| Compound | Symmetry | System | Theory | Average nearest-neighbor distance ⟨dNN⟩ [Å] | Film thickness (nucleus to nucleus) [Å] | Separation of the closest pair of atoms [Å] |
|---|---|---|---|---|---|---|
| Rb2CuAuCl6 | I4/mmm | (100)-oriented surface, 7.0 Å thick layer | HSE | 2.478 | 6.946 | 2.121 |
| LaGaSe2 | Pmc2_1 | (110)-oriented surface, 10.2 Å thick layer | HSE | 2.654 | 9.476 | 2.425 |
| MgSc6Cu5 | Cmmm | (010)-oriented surface, 6.9 Å thick layer | r²SCAN | 2.739 | 4.782 | 2.644 |
| Mo2Ru4CuAl | R-3m | (11-20)-oriented surface, 6.4 Å thick layer | r²SCAN | 2.546 | 4.844 | 2.524 |
| In2SnBr2I2 | C2/m | (001) surface, 15.0 Å film | HSE | 3.118 | 12.87 | 2.988 |
| Pd3Ag4 | Immm | (010) surface, 4.0 Å film | r²SCAN | 2.773 | 2.634 | 2.772 |
| Y2Ta2C3 | C2/m | (001) surface, 5.4 Å film | r²SCAN | 2.196 | 3.426 | 2.041 |
| BaNi2SnSb | P4/nmm | (100)-oriented surface, 4.5 Å thick layer | r²SCAN | 2.600 | 2.689 | 2.484 |